{"formula": "Ga₂AlP₂As", "sg": "P3m1, No. 156", "case": "point defect C_As, 1 in every 4 substituted", "xc": "PBE", "ΔE_sub [eV]": 2.30}
{"formula": "TiSi₂", "sg": "C2/c, No. 15", "case": "point defect As_Si (12-fold site), 1 in every 20 substituted", "xc": "PBE", "remark": "doubtful: it includes the strain energy of another functional's geometry", "ΔE_sub [eV]": 0.60}
{"formula": "Co₃Pd", "sg": "Pmm2, No. 25", "case": "point defect Ag_Pd, 1 in every 8 substituted", "xc": "PET-OMat-S (machine-learned potential)", "ΔE_sub [eV]": 1.08}
{"formula": "Ga2AsSb", "sg": "P3m1", "case": "Te substituting for Sb, 1 in 9", "xc": "r²SCAN", "remark": "doubtful", "ΔE_sub [eV]": 0.11}